{"compound": "Y₂CuAs₂", "space_group": "P6₃/mmc, no. 194", "method": "r²SCAN", "free-carrier plasma energy without interband screening [eV]": 3.29, "minimum unscreened ħω_p over polarizations [eV]": 2.66, "lowest volume plasmon energy Ep [eV]": 16.02, "fraction of incident sunlight absorbed by an opaque specimen [%]": 56, "VLT (10 nm film) [%]": 30, "hyperbolic spectral bandwidth Δ(ħω) [eV]": 0.06}
{"compound": "Y₂Pt₂Sn", "space_group": "Cmmm, no. 65", "method": "r²SCAN", "ρ × λ (worst axis) [×10⁻¹⁶ Ω m²]": 19.5}
{"compound": "YRhIr2Ga4", "space_group": "R-3m", "method": "r²SCAN", "dNN(Ir–Ga) [Å]": 2.55, "dNN(Rh–Ga) [Å]": 2.56, "dNN(Y–Ga) [Å]": 2.96}
{"compound": "SrYPd₂Ga₂", "space_group": "P3̄m1, no. 164", "method": "r²SCAN", "DOS at the Fermi level [per eV per atom]": 0.59}
{"compound": "C₇H₂AgI₃O₂", "space_group": "P2₁/c, no. 14", "method": "r2SCAN+rVV10", "E_above_hull [meV per atom]": 350, "E_coh [eV/atom]": 4.83, "crystal density [g cm⁻³]": 3.89, "DFT+SOC formation energy [eV/atom]": -0.034}
{"compound": "holmium(III) sulfide", "space_group": "P2₁/m, no. 11", "method": "r²SCAN", "electron mass parallel to the b-axis [mₑ]": 0.34, "effective mass of electrons at an angle of 4° to the normal of the (100) plane [mₑ]": 0.83, "effective electron mass at 4° to the c direction [mₑ]": 2.5}
{"compound": "Dy(HCO2)3", "space_group": "R3m", "method": "r²SCAN", "remark": "4f levels left out", "calculated VBM–CBM gap [eV]": 4.5}
{"compound": "Ca₈Bi₅Te", "space_group": "I4̄, no. 82", "method": "r2SCAN+rVV10", "dNN(Ca–Bi) [Å]": 3.20, "dNN(Ca–Te) [Å]": 3.21}
{"compound": "BaZnGa₂Al", "space_group": "I4̄m2, no. 119", "method": "r²SCAN", "B0 [GPa]": 56}
{"compound": "ScMgNb", "space_group": "P4/nmm, no. 129", "method": "r²SCAN", "average Bader volume of Sc [Å^3]": 14.9, "average Bader volume of Mg [Å^3]": 24.3, "average Bader volume of Nb [Å^3]": 25.8}
{"compound": "ZnInMoO₄", "space_group": "Imma, no. 74", "method": "r2SCAN+U", "electron mass parallel to the b-axis [mₑ]": 0.31, "electron effective mass along c [mₑ]": 0.31, "effective electron mass in the a direction [mₑ]": 0.34}
{"compound": "TiIrSn", "space_group": "Pnma, no. 62", "method": "r²SCAN", "formation energy [eV/atom]": -0.5}
{"compound": "C₁₄H₁₂F₁₂I₂N₂", "space_group": "P1̄, no. 2", "method": "r2SCAN+rVV10", "single-crystal elastic constant C24 [GPa]": 2.7, "single-crystal elastic constant C25 [GPa]": 3.7, "single-crystal elastic constant C26 [GPa]": 3.0, "single-crystal elastic constant C34 [GPa]": 12.2, "single-crystal elastic constant C35 [GPa]": 9.2, "single-crystal elastic constant C36 [GPa]": 5.9}
{"compound": "Cs₄P₂Se₉", "space_group": "C2/c, no. 15", "method": "r2SCAN+rVV10", "average Bader volume of Cs [Å^3]": 39.2, "average Bader volume of P [Å^3]": 15.2, "average Bader volume of Se [Å^3]": 36.8}
{"compound": "BaLa₂Ge₂S₈", "space_group": "Cc, no. 9", "method": "r2SCAN+rVV10", "B0 [GPa]": 42}
{"compound": "MgRh₂In₂", "space_group": "P4/mbm, no. 127", "method": "r²SCAN", "DOS at the Fermi level [per eV per atom]": 0.35}
{"compound": "ScFe₃C", "space_group": "Pm3̄m, no. 221", "method": "r²SCAN", "single-crystal elastic constant C11 [GPa]": 243, "single-crystal elastic constant C12 [GPa]": 44.2, "single-crystal elastic constant C44 [GPa]": 49.1}
{"compound": "GdInBr6", "space_group": "C2", "method": "r2SCAN+rVV10", "average net Bader charge per Gd atom [e]": 2.01, "average net Bader charge per In atom [e]": 1.53, "average net Bader charge per Br atom [e]": -0.59}
{"compound": "Cs₃Sn₂I₄Cl₃", "space_group": "Imm2, no. 44", "method": "r2SCAN+rVV10", "iodine 5p band centre (filled states only, valence band top at zero) [eV]": -2.72, "per-atom electron population of the occupied Cl(3p) states": 5.6, "chlorine 3p band centre (filled states only, valence band top at zero) [eV]": -3.76}
{"compound": "alpha-NaFeO2-type KErSe₂", "method": "r2SCAN+rVV10", "formation energy [eV/atom]": -2.1}
{"compound": "Pd₆BiSb₂", "space_group": "P6̄2m, no. 189", "method": "r²SCAN", "calculated band gap with SOC [eV]": 0.00}
{"compound": "Sc₂NbNi₉", "space_group": "P4/mmm, no. 123", "method": "r²SCAN", "Sc 3d contribution to N(EF) in states per eV per Sc atom": 0.066, "Nb 4d contribution to N(EF) in states per eV per Nb atom": 0.15, "Ni 3d contribution to N(EF) in states per eV per Ni atom": 0.38}
{"compound": "Sr₃Au₄Al₄", "space_group": "I4̄3m, no. 217", "method": "r²SCAN", "interband contribution to ε2 at 0.5 eV": 62, "interband contribution to ε2 at 0.75 eV": 36, "interband contribution to ε2 at 1 eV": 39, "interband contribution to ε2 at 1.25 eV": 32, "interband contribution to ε2 at 1.5 eV": 22, "interband contribution to ε2 at 2 eV": 17}
{"compound": "KNb₄O₆", "space_group": "P4/mmm, no. 123", "method": "r²SCAN", "Re εr at 633 nm wavelength": 5.9, "absorptive part ε2 of the complex permittivity for 633 nm light": 13}
{"compound": "C₆H₄O₂N₂", "space_group": "P1̄, no. 2", "method": "r2SCAN+rVV10", "density of states effective mass for electrons [mₑ]": 3.2, "CB effective density of states at 300 K [per cm³]": 1.4e+20, "spacing of the two lowest CBs [eV]": 0.18, "valence-band hole effective mass [mₑ]": 12, "hole density-of-states effective mass [mₑ]": 12, "Nv at 300 K [per cm³]": 1.1e+21}
{"compound": "RaBeH₄", "space_group": "Ama2, no. 40", "method": "r²SCAN", "r2SCAN Eg w/o SOC [eV]": 4.09}
{"compound": "Li₃Nd₂(BO₃)₃", "space_group": "P2₁/c, no. 14", "method": "r²SCAN", "conduction-band effective mass at 13° from [101] [mₑ]": 2.8, "conduction-band effective mass at 16° from [101̄] [mₑ]": 3.7, "electron mass parallel to the b-axis [mₑ]": 5.7}
{"compound": "Cs₂NiPu₃O₁₂", "space_group": "R3̄m, no. 166", "method": "r²SCAN", "effective mass of conduction electrons within the a–b plane [mₑ]": 7.4}
{"compound": "C₉H₈MnO₈", "space_group": "P1̄, no. 2", "method": "HSE06", "calculated VBM–CBM gap [eV]": 3.5}
{"compound": "Co₂ScSbO₆", "space_group": "R3, no. 146", "method": "r2SCAN+U", "single-crystal elastic constant C15 [GPa]": -6.2}
{"compound": "Mn₂Al", "space_group": "I4/mmm, no. 139", "method": "r²SCAN", "Re εr at 633 nm wavelength": 2.4, "absorptive part ε2 of the complex permittivity for 633 nm light": 18}
{"compound": "CaLa2Ag6", "space_group": "P6/mmm", "method": "r²SCAN", "average net Bader charge per Ca atom [e]": 1.41, "average net Bader charge per La atom [e]": 1.47, "average net Bader charge per Ag atom [e]": -0.72}